| Compound | Space group | Method | Remark | Energy of formation [eV/atom] |
|---|---|---|---|---|
| WPd4 | I4/m, #87 | HSE06 hybrid DFT | doubtful: it includes the strain energy of another functional's geometry | -0.14 |
| Nb5Al | Cmmm, #65 | BEEF-vdW | doubtful: it includes the strain energy of another functional's geometry | -0.11 |